Q: What does optPBE-vdW give for Hf2S [P63/mmc] (+2.4% uniaxial strain along [11-20], other dimensions held)?
A: The density of electronic states g(E) within roughly 0.2 eV on either side of the Fermi level is 0.476 states/eV per atom, the strain energy is 6.391 meV/atom and the axial stress under uniaxial loading (tensile positive) is 4.385 GPa.

Q: What does HSE06 give for Ag3CuIn2 [Pm, no. 6] (applied [001]–[010] shear of +0.75%)?
A: The density of electronic states g(E) within roughly 0.2 eV on either side of the Fermi level is 0.228 states/eV per atom, the strain energy is 0.128 meV/atom and the τ_shear is 0.267 GPa.